1. I4In2NbP4Ta, free-standing 2D crystal, in the In2TaNbP4Br4 lattice: LDA (remark: doubtful) electron affinity χ 5.29 eV